Compound  Symmetry  Functional  Remark  Result
CrRh6Au  P4/mmm  SevenNet-l3i5 (machine-learned potential)  -  GH 67.67 GPa; isotropic Young's modulus in the Voigt–Reuss–Hill (VRH) scheme 186.3 GPa; C11 318.3 GPa; C12 248.2 GPa; C13 217.4 GPa; C33 281.6 GPa
TiSnPb2O6  #123  r²SCAN  -  computed minimum direct band gap 2.203 eV
CaSrSb  #139  vdW-DF-cx  doubtful: it includes the strain energy of another functional's geometry  E_form -1.05 eV per atom
FeMn2Cr  #225  GGA-PBEsol  doubtful  lowest optical-branch frequency at the BZ center (negative for an imaginary mode) 236.6 1/cm